First-principles data

1. PdCo₃SiGe₃ (space group Cm), (010) slab, thickness t = 8.9 Å: HSE DOS within ~0.2 eV of E_F 0.267 states/eV per atom
2. CaNbB₄ (calcium niobium boride) (space group P6/mmm): r²SCAN+D3(BJ) DOS within ~0.2 eV of E_F 0.308 states/eV per atom
3. intermetallic Sc₃Ir₂Ga₄ (space group C2/m): HSE DOS within ~0.2 eV of E_F 0.351 states/eV per atom
4. intermetallic TaMo₁₀ (space group C2/m), (110) slab, thickness t = 4.1 Å: r²SCAN+SOC DOS within ~0.2 eV of E_F 0.879 states/eV per atom
5. Ca₃Cu₂O₄Br₂ (space group I4/mmm), freestanding sheet, 1-layer-thick film: HSE06+D3(BJ) DOS within ~0.2 eV of E_F 0.109 states/eV per atom
6. Ir3Cu2 (space group R-3m), (0001) surface, 10.7 Å film: BEEF-vdW DOS within ~0.2 eV of E_F 1.611 states/eV per atom
7. FeAlGe (space group P4/nmm), (001) surface, 10.9 Å film: GGA-PBEsol DOS within ~0.2 eV of E_F 0.638 states/eV per atom
8. Ti₂Ge (titanium germanide) (space group I4/mmm), (001) slab, thickness t = 21.4 Å: LDA (VWN) DOS within ~0.2 eV of E_F 1.122 states/eV per atom
9. ScPdGa (space group Pnma), (001) surface, 15.0 Å film: r²SCAN+SOC DOS within ~0.2 eV of E_F 0.679 states/eV per atom
10. epsilon-Au₃In, (001) slab, thickness t = 20.5 Å: r²SCAN+SOC DOS within ~0.2 eV of E_F 0.290 states/eV per atom
11. intermetallic Nb₂Rh₃Zn (space group P4/mmm), (110) slab, thickness t = 4.1 Å: GGA-PBEsol (remark: doubtful) DOS within ~0.2 eV of E_F 0.760 states/eV per atom
12. intermetallic BaPtNiAl₅ (space group Imm2), (100) slab, thickness t = 10.3 Å: HSE DOS within ~0.2 eV of E_F 0.432 states/eV per atom
13. intermetallic Ca₃AgIn₂ (space group P4/mmm), (110) slab, thickness t = 13.1 Å: vdW-DF3-opt2 (remark: doubtful) DOS within ~0.2 eV of E_F 0.594 states/eV per atom
14. intermetallic SrPt₂CuGa (space group I4̄m2), (100) slab, thickness t = 4.2 Å: HSE DOS within ~0.2 eV of E_F 0.311 states/eV per atom
15. intermetallic Mo₂PtPd₆ (space group C2/m): r²SCAN DOS within ~0.2 eV of E_F 0.892 states/eV per atom
16. intermetallic TaPd₃, (101̄0)-oriented slab, thickness ≈ 14 Å, indexed as {10-10} in the underlying hexagonal cell: HSE DOS within ~0.2 eV of E_F 0.431 states/eV per atom